First-principles data

Task: estimate the r2SCAN result for an O atom (bonded to 1 In and 2 Ga; 2.95 Å from the defect) at an O vacancy holding one H (charge +1; as H on metal; the missing O was bonded to 2 Ga and 2 Zn; nearest metals Zn at 1.6 Å, Zn at 2.2 Å, Ga at 2.3 Å, Ga at 2.6 Å and Ga at 3.5 Å) in a-InGaZnO4 (cooling rate 3 K/ps) (remark: such values missed their lab check; a learned potential made the glass).
Answer: quadrupole coupling C_Q of ¹⁷O 5.74 MHz and field-gradient asymmetry η 0.43